| Formula | Method | Remark | lg(k_fwd/s⁻¹) at 200 °C | lg(k_fwd/s⁻¹) at 300 °C | lg(k_fwd/s⁻¹) at 400 °C | Common logarithm of the rate constant of the back reaction in s⁻¹ per site, at 300 °C and unit coverages |
|---|---|---|---|---|---|---|
| CHNH₂_ads → CNH₂_ads + H_ads on aluminum-terminated Al₃Ta(110) | harmonic transition-state theory on rev-vdW-DF2 | this method missed its lab check on barriers | 5.4 | 6.8 | 7.9 | 12.4 |
| dissociation of adsorbed CH₃CNCH₃ into adsorbed CH₃NCCH₂ and an adsorbed H atom on Si-terminated MnP-type RhSi(011) (axes b < a < c) | harmonic transition-state theory on optB88-vdW//rev-vdW-DF2 | the same calculation in rev-vdW-DF2 missed its lab check on barriers | 0.7 | 2.8 | 4.2 | 6.3 |